Formula; System; Functional; Remark; Change from the bulk in the spacing between cation layers 1 and 2 (counted from the surface, mean of both faces) [%]; Change from the bulk in the spacing between cation layers 2 and 3 (counted from the surface, mean of both faces) [%]; Change from the bulk in the spacing between cation layers 3 and 4 (counted from the surface, mean of both faces) [%]
substrate-free (011̄1) slab of 6 cation planes cut from hexagonal La₂O₃ (space group P-3m1); orientation referred to a 3.9 Å × 3.9 Å × 6.1 Å cell, 2×1 periodic cell, after adsorption of 8 H₂O per 55 Å² on each face; r²SCAN+rVV10; not checked against measurements; 4.2; 2.1; 0.5